DFT results

At the r2SCAN level, In$_{4}$SnO$_{8}$ (C2/m) shows a density of 6.27 g/cm³, an energy above competing phases of 96 meV/atom and a cohesive energy of 4.50 eV/atom. According to r²SCAN+rVV10, Ge$_{2}$Te$_{3}$ (P$\bar{3}$) has a magnetic moment of 0.00 μB per atom. According to r2SCAN, the (111) Sc$_{2}$OsCd surface (Fm$\bar{3}$m) has a surface energy of 1.52 J/m². At the r²SCAN+rVV10 level, the (110) Ta$_{3}$Ga$_{2}$N surface (P4$_{1}$32) shows a work function of 4.31 eV.